{"formula": "CdHg2Zn2S5", "sg": "Imm2", "case": "+1.5% biaxial strain in the (010) plane", "xc": "r2SCAN", "maximum first-shell bond length around mercury [Å]": 2.574, "(010) out-of-plane strain [%]": -1.317}
{"formula": "Hg₄Cd₄S₇Se", "sg": "Pm", "case": "+0.5% biaxial strain in the (001) plane", "xc": "PBEsol", "maximum first-shell bond length around mercury [Å]": 2.644, "(001) out-of-plane strain [%]": -0.580}
{"formula": "Hg3S2Te", "sg": "C2", "case": "+2.4% biaxial strain in the (100) plane", "xc": "PBE+D3(BJ)", "maximum first-shell bond length around mercury [Å]": 2.446, "(100) out-of-plane strain [%]": -2.011}
{"formula": "HgAsNI2", "sg": "Amm2", "case": "at 1.5 GPa", "xc": "rev-vdW-DF2", "maximum first-shell bond length around mercury [Å]": 2.127, "volumetric change [%]": -9.857}
{"formula": "HgLi₄GeO₄", "sg": "C2/m", "case": "at 6 GPa", "xc": "PBEsol", "maximum first-shell bond length around mercury [Å]": 1.993, "volumetric change [%]": -7.014}
{"formula": "Hg₅Se₂Te₃", "sg": "C2", "case": "-3% biaxial strain in the (001) plane", "xc": "PBE", "maximum first-shell bond length around mercury [Å]": 2.866, "(001) out-of-plane strain [%]": 3.505}
{"formula": "H₂HgSnO₄", "sg": "Pmc2₁", "case": "+1% biaxial strain in the (001) plane", "xc": "r2SCAN", "maximum first-shell bond length around mercury [Å]": 2.639, "(001) out-of-plane strain [%]": -0.990}
{"formula": "MgZnHgTe3", "sg": "Imm2", "case": "-1% biaxial strain in the (001) plane", "xc": "r2SCAN", "maximum first-shell bond length around mercury [Å]": 2.832, "(001) out-of-plane strain [%]": 1.253}